Computed values

formula & symmetry & theory & remark & highest phonon wavenumber at q = 0 (without LO–TO splitting) [1/cm] \\
\hline
Ba2Mo3O10 & C2/m, monoclinic & r2SCAN+U & without LO-TO splitting & 874 \\
TiRuIrAl & F-43m, cubic & r2SCAN & without LO-TO splitting & 329 \\
BaAlSbSe4 & P21/m, monoclinic & r2SCAN+rVV10 & has imaginary modes; without LO-TO splitting & 408 \\
laurionite-type Pb(OH)I & - & r2SCAN & without LO-TO splitting & 3721 \\